DFT results

Sn2Ge2STe3 (space group R3m) / PBE0 / calculated band gap: 1.05 eV